1. Cs2TcI5Cl (space group I4mm): r2SCAN+rVV10 shifted to the HSE06 gap calculated onset above band gap 0.15 eV, onset of direct absorption at 10 per μm 2.32 eV, direct absorption at 589 nm 1.3 per μm, efficiency of an ideal solar cell 0.5 μm thick by direct absorption 19.6 %
2. Si19Te8 (space group R3c, #161): r2SCAN shifted to the HSE06 gap calculated onset above band gap 0.33 eV, onset of direct absorption at 10 per μm 1.91 eV, direct absorption at 589 nm 27 per μm, efficiency of an ideal solar cell 0.5 μm thick by direct absorption 23.0 %